First-principles data

Calculations on Si_V in Cr3Si-type V3Ge (site fraction 1/24) with PBEsol yield a DOS within ~0.4 eV of EF of 1.055 states/eV per atom.
Calculations on v_Mg^× in intermetallic CaMgAu2 [#123] (periodic cell with 32 atoms) with HSEsol yield a DOS within ~0.4 eV of EF of 0.343 states/eV per atom.
Calculations on B_i^× in Mn [#63] (periodic cell with 24 atoms) with LDA yield a DOS within ~0.4 eV of EF of 1.236 states/eV per atom.
With r²SCAN-L, we obtain for Pd13B2 (palladium boride) [#2] a DOS within ~0.4 eV of EF of 1.007 states/eV per atom.
With HSE06, we obtain for intermetallic TiBi4 [#15] a DOS within ~0.4 eV of EF of 0.531 states/eV per atom.
With rev-vdW-DF2, we obtain for Si_Sn^× (site 4 of 5) in Si6GeSn5 [#8] (periodic cell with 36 atoms) a DOS within ~0.4 eV of EF of 0.123 states/eV per atom.
With LDA, we obtain for v_Mg^× in intermetallic BaMgAg [#129] (periodic cell with 24 atoms) a DOS within ~0.4 eV of EF of 0.701 states/eV per atom.
With LDA, we obtain for intermetallic IrAgCu2Al4 [#156] a DOS within ~0.4 eV of EF of 0.239 states/eV per atom.